First-principles data

| formula | symmetry | functional | result |
|---|---|---|---|
| scandium hafnium germanide (Sc₂Hf₃Ge₄) | Pnma | DFT-r2SCAN | frequency of the lowest-lying optical mode 38 cm⁻¹; frequency of the highest optical mode at q = 0 neglecting LO–TO splitting 246 cm⁻¹; frequency ω for in-phase motion of scandium and its periodic copies 188.3 cm⁻¹ |
| calcium titanium tungsten oxide (Ca₂TiWO₆) | P2₁/c | r²SCAN+U+rVV10 | frequency of the lowest-lying optical mode 101 cm⁻¹ |
| DySbTe₃ | R3m | r²SCAN+rVV10 | frequency of the lowest-lying optical mode 42 cm⁻¹; highest phonon frequency at Γ with the non-analytical term correction 176 cm⁻¹ |
| Ni₂SiO₄ spinel | - | r²SCAN+U | frequency of the lowest-lying optical mode 169 cm⁻¹ |